First-principles data

At the r2SCAN+rVV10 with HSE06 band edges level, the point defect V<sub>Ga</sub> in GaAlTe<sub>3</sub> (Cc) shows a transition level ε(1+/0) measured from the VBM of 0.29 eV, a transition level ε(1+/0) measured down from the CBM of 1.11 eV, a transition level ε(0/1−) measured from the VBM of 0.48 eV, a transition level ε(0/1−) measured down from the CBM of 0.92 eV, a transition level ε(2−/3−) measured from the VBM of 1.29 eV and a transition level ε(2−/3−) measured down from the CBM of 0.11 eV. At the r2SCAN with HSE06 band edges level, the point defect V<sub>Zn</sub> in Zn<sub>8</sub>Se<sub>7</sub>S (F-43m) (Wyckoff 16e, x = 0.62, y = 0.62, z = 0.62) shows a transition level ε(1−/2−) measured from the VBM of 1.00 eV and a transition level ε(1−/2−) measured down from the CBM of 1.47 eV. According to HSE, the point defect V<sub>O</sub> in AgCuAl<sub>2</sub>O<sub>4</sub> (P-6m2) (on the 2g position, fractional coordinates 0, 0, 0.18) (remark: further charges may be stable) has a transition level ε(2+/1+) measured from the VBM of 0.12 eV, a transition level ε(2+/1+) measured down from the CBM of 2.22 eV, a transition level ε(1+/0) measured from the VBM of 0.62 eV and a transition level ε(1+/0) measured down from the CBM of 1.72 eV. At the DD-RSH-CAM level, Mg on W's site in wolframite-type MgWO4 (P2/c) shows a transition level ε(2−/4−) measured from the VBM of 4.78 eV and a transition level ε(2−/4−) measured down from the CBM of 1.38 eV.